DFT results

* InS in Immm: r2SCAN+rVV10 shifted to the HSE06 gap theoretical onset energy in excess of the band gap Eg 0.12 eV, direct absorption onset at α = 10 μm⁻¹ 3.06 eV, direct optical absorption coefficient α at λ = 589 nm 0.00 per μm, η_max of an ideal 0.5 μm thick solar cell (direct transitions only) 14.2 %
* La2MgCo2 in #65: DFT (r2SCAN) magnetization M 0.0 μ_B/atom
* AgPdZr2F11 in #12: DFT (r2SCAN) average Bader volume of Ag 19.8 Å3, average Bader volume of Pd 15.2 Å3, average Bader volume of Zr 9.6 Å3, average Bader volume of F 15.4 Å3
* Hf2TiAuC in #123: DFT (r2SCAN) theoretical VBM–CBM gap 0.0 eV
* CrFe2Ir in #119: DFT (r2SCAN) number of electrons in occupied 3d states per Cr atom 5.0, Cr 3d-band center vs. EF (occupied states) -2.49 eV, number of electrons in occupied 3d states per Fe atom 6.6, Fe 3d-band center vs. EF (occupied states) -3.21 eV, number of electrons in occupied 5d states per Ir atom 8.1, Ir 5d-band center vs. EF (occupied states) -3.34 eV
* Ta3Ru4Zn in #123: DFT (r2SCAN) DOS at EF with SOC 0.46 per eV per atom, cohesive energy Ec including the spin-orbit interaction 6.53 eV atom⁻¹
* K2SBr2Cl4 in #87: r2SCAN+rVV10 E_f -1.1 eV atom⁻¹
* VNi4Cu3 in I4/mmm: DFT (r2SCAN) shear modulus of elasticity 78.6 GPa, Young's modulus of elasticity 209 GPa, Poisson ratio (ν) 0.33, ρ 8.95 g/cm3, bulk modulus of elasticity 203 GPa, universal anisotropy index (5G_V/GR + KV/KR − 6) 1.4
* Ag3Ge5P6 in I-43m: DFT (r2SCAN) m*_DOS (electrons) 0.72 m₀, effective conduction band density of states (300 K) 1.5e+19 per cm³, spacing of the two lowest CBs 0.32 eV, mh 0.73 m₀, m*_DOS,h 5.8 m₀, hole effective density of states (Nv) at 300 K 3.5e+20 per cm³
* CsAgScCl6 in #5: r2SCAN+rVV10 principal component of the electric field gradient at the cesium site -6.03 ×10²¹ V/m², asymmetry parameter η of the Cs EFG tensor 0.08, Cs quadrupolar coupling magnitude 0.500 MHz, highest pure quadrupole resonance frequency of cesium 0.107 MHz, principal component of the electric field gradient at the silver site -9.13 ×10²¹ V/m², asymmetry parameter η of the Ag EFG tensor 0.13
* Ag2CuMnO4 in #10: hybrid DFT (HSE06) largest absolute integrated magnetization in any Mn atomic sphere 2.69 μB, largest absolute integrated magnetization in any Cu atomic sphere 0.74 μB, largest absolute integrated magnetization in any O atomic sphere 0.15 μB
* Na3YbCl6 in #146: r2SCAN+rVV10 average volume per atom 25 A^3/atom
* Ru2SnSi in P4/mmm, 99Ru Mössbauer spectrum: DFT (r2SCAN) Ru Mössbauer shift δ (w.r.t. Ru metal) -0.58 mm/s, Mössbauer quadrupole coupling of ruthenium 0.16 mm/s, principal component of the electric field gradient at the ruthenium site 2.03 ×10²¹ V/m², asymmetry parameter η of the Ru EFG tensor 0.00
* In3CrS6 in #146: DFT (r2SCAN) hydrostatic pressure coefficient of the energy gap 22.5 meV/GPa, theoretical hydrostatic deformation potential of the gap (dE_g/dlnV) -1.94 eV, theoretical hydrostatic deformation potential of the lowest direct gap (dE/d ln V) -1.78 eV, slope of ln(magnetic moment) vs. ln(volume) 0.42, bulk modulus of elasticity 86.3 GPa
* MgGaTiO4 in #91: hybrid DFT (HSE06) largest absolute integrated magnetization in any Ti atomic sphere 0.68 μB
* RuZn2 in #141: DFT (r2SCAN) interband part of Im ε(ω) at a photon energy of 0.5 eV 44, interband part of Im ε(ω) at a photon energy of 0.75 eV 33, interband part of Im ε(ω) at a photon energy of 1 eV 22, interband part of Im ε(ω) at a photon energy of 1.25 eV 20, interband part of Im ε(ω) at a photon energy of 1.5 eV 21, interband part of Im ε(ω) at a photon energy of 2 eV 16